NbAl3 in I4/mmm, D022 structure, in shear on (110) along [1-10], other stresses relaxed | RPBE (remark: not checked against measurements; in r2SCAN an instability sets in before the peak) | γ_eng at τ_peak: 19.1 %
Si2N2O in Cmc21, sinoite, axes with c < b < a, shearing (100) in [001], with the rest of the stress tensor relaxed | DFT-r2SCAN (remark: not checked against measurements) | γ_eng at τ_peak: 33.2 %
Si in Fd-3m, ordered alloy with Te on 1 of 16 Si sites, neutral Si15Te cell of symmetry R3m, in shear on (111) along [11-2], other stresses relaxed | RPBE (remark: not checked against measurements; another distortion may set in much earlier; the structure may change to another form before the highest stress; the cell distorts with no load, and only one orientation of that was followed; a metastable form, as the cell has a lower one with no load; earlier instabilities weren't tested) | γ_eng at τ_peak: 39.4 % | Δτ_ideal/τ_ideal(pure host): -21.8 %